Simulation summary

monoclinic Al2W3GeSi3 (C2, monoclinic) by r2SCAN meta-GGA => modulus of rigidity 149 GPa, Young's modulus 361 GPa
orthorhombic copper cadmium germanium selenide (Cu2CdGeSe4) (Pmn2_1, orthorhombic), neutral vacant Se site by r²SCAN+rVV10 => vacancy-induced change in total magnetic moment 0.00 Bohr magnetons